Simulation summary

r2SCAN run on AgIrS2 (P2/c) finished: hole mass (at 18° from [10−1]) = 0.25 m_e, hole mass (at 11° from [101]) = 0.86 m_e, hole mass (along b) = 1.2 m_e
r2SCAN run on WMn₂Si (Fm3̄m, no. 225) finished: formation energy = -0.1 eV/atom
r2SCAN+U+rVV10 run on CuCs₂BrCl₃ (I4mm, no. 107) finished: Neel temperature = 23 K, mean field temperature = 68 K, Curie Weiss temperature = -104 K, magnon bandwidth = 35 meV, fastest magnon speed = 19 km/s
r2SCAN+rVV10 run on K₂TeCl₄ (I4/mmm, no. 139) finished: band centre from the valence band top (filled shells, Cl 3p) = -3.08 eV
r2SCAN+rVV10 run on Ta3Te4S2 (P3m1) finished: states at the Fermi level per eV per atom of its element (Ta 5d) = 1.15, states at the Fermi level per eV per atom of its element (Te 5s) = 0.008, states at the Fermi level per eV per atom of its element (Te 5p) = 0.21, states at the Fermi level per eV per atom of its element (S 3p) = 0.15
r2SCAN run on K2ZnCl2F2 (I4/mmm) finished: field gradient Vzz (K) = 1.27 ×10²¹ V/m², field gradient's asymmetry (K) = 0.00, quadrupole coupling size (K) = 1.85 MHz, highest NQR line (K) = 0.926 MHz, field gradient Vzz (Zn) = -3.34 ×10²¹ V/m², field gradient's asymmetry (Zn) = 0.00
r2SCAN run on GdLiP₂S₆ (P1̄, no. 2) finished: hole mass (at 16° from [110]) = 1.2 m_e, hole mass (at 9° from [1−10]) = 2.6 m_e, hole mass (at 12° from c) = 7.1 m_e
r2SCAN run on Ba3AgGa4 (Pmmn) finished: absorption of a small sphere in water (400 to 700 nm) = 18 μm²/μm³, absorption of a small sphere in water (700 to 1350 nm) = 5.1 μm²/μm³
r2SCAN+U run on WNi₂ZnO₆ (R3, no. 146) finished: formation energy = -1.7 eV/atom
r2SCAN run on SnY₆Se₂S₃ (C2/m, no. 12) finished: nearest neighbours (Y–S) = 2.77 Å, nearest neighbours (Y–Se) = 2.91 Å, nearest neighbours (Y–Sn) = 2.95 Å
GW (G0W0@r2SCAN) run on MoF3 (R-3c) finished: theoretical least direct gap = 5.11 eV, theoretical band gap with spin-orbit coupling = 4.86 eV, quasiparticle weight at valence top = 0.76, quasiparticle weight at conduction bottom = 0.77
r2SCAN+U run on Ru₂FeBa₃O₉ (P6₃mc, no. 186) finished: field gradient Vzz (Fe) = -0.48 ×10²¹ V/m², field gradient's asymmetry (Fe) = 0.00